{"formula": "intermetallic Na2HgSn", "sg": "Cmcm", "xc": "r2SCAN+rVV10", "magnetic moment [μB/atom]": 0.00}
{"formula": "intermetallic ScNbMn4", "sg": "R3m", "xc": "r2SCAN+rVV10", "magnetic moment [μB/atom]": 0.71}
{"formula": "Ta2Zn4N", "sg": "P3", "xc": "PBEsol", "magnetic moment [μB/atom]": 0.00}
{"formula": "La3Si3Sb", "sg": "P-1", "xc": "r²SCAN", "magnetic moment [μB/atom]": 0.00}
{"formula": "titanium vanadium oxide Ti3V10O16", "sg": "R-3m", "xc": "r2SCAN+U", "magnetic moment [μB/atom]": 0.00}
{"formula": "Cs3MgCo2FeO8", "sg": "P-4", "xc": "HSE06", "magnetic moment [μB/atom]": 0.00}
{"formula": "La3Ag3Al2", "sg": "Pmm2", "xc": "r²SCAN", "magnetic moment [μB/atom]": 0.00}
{"formula": "intermetallic NbBe12", "sg": "Fm-3c", "xc": "r²SCAN", "magnetic moment [μB/atom]": 0.00}
{"formula": "indium aluminum oxide InAlO", "sg": "P2_1/c", "xc": "r²SCAN", "magnetic moment [μB/atom]": 0.00}
{"formula": "Zr6MnRu3Ga2O2", "sg": "R-3m", "xc": "r²SCAN", "magnetic moment [μB/atom]": 0.00}
{"formula": "barium manganese nitride BaMn4N3", "sg": "P4/mmm", "xc": "r²SCAN", "magnetic moment [μB/atom]": 0.00}
{"formula": "SrO2", "sg": "P4332", "xc": "r²SCAN", "magnetic moment [μB/atom]": 0.00}